Simulation summary

15R-SiC (R3m, rhombohedral) was studied in DFT-PBE, where its electronic DOS in a window of about ±0.2 eV centered on the Fermi energy equals 0.149 states/eV per atom. AuAgCd2 (Fm-3m) was studied in optB88-vdW, where its electronic DOS in a window of about ±0.2 eV centered on the Fermi energy equals 0.257 states/eV per atom and its average Fermi velocity equals 14.46 10⁵ m/s. CsCl-type LiMg was studied in r²SCAN+D3(BJ), where its electronic DOS in a window of about ±0.2 eV centered on the Fermi energy equals 0.381 states/eV per atom, its average Fermi velocity equals 9.977 10⁵ m/s, its G_VRH equals 18.87 GPa, its VRH Young's modulus equals 46.17 GPa, its elastic constant C11 equals 39.31 GPa and its elastic constant C12 equals 22.08 GPa. Within DFT-PBE, tetragonal LiHF2 (P4/mmm, tetragonal) is found to have an electronic DOS in a window of about ±0.2 eV centered on the Fermi energy of 0.705 states/eV per atom and an average Fermi velocity of 1.739 10⁵ m/s. Within DFT (LDA), hexagonal MoReTe4 (P-6m2, hexagonal) (at 8 GPa) is found to have an electronic DOS in a window of about ±0.2 eV centered on the Fermi energy of 0.552 states/eV per atom. Within DFT (r2SCAN), tetragonal BaSbPO2 (P4/mmm, tetragonal) is found to have an electronic DOS in a window of about ±0.2 eV centered on the Fermi energy of 0.449 states/eV per atom, a G_VRH of 58.78 GPa, a VRH Young's modulus of 145.6 GPa, an elastic constant C11 of 191.7 GPa, an elastic constant C12 of 84.96 GPa and an elastic constant C13 of 25.75 GPa. Within DFT (r2SCAN), B2 AgLa (+2% biaxial strain in (001), no Poisson relaxation) is found to have an electronic DOS in a window of about ±0.2 eV centered on the Fermi energy of 0.883 states/eV per atom and an average Fermi velocity of 5.123 10⁵ m/s. trigonal TaW2Mo2C5 (P3m1, trigonal) (shear strain of +3% between the [1-100] and [0001] directions) was studied in DFT (r2SCAN), where its electronic DOS in a window of about ±0.2 eV centered on the Fermi energy equals 0.267 states/eV per atom.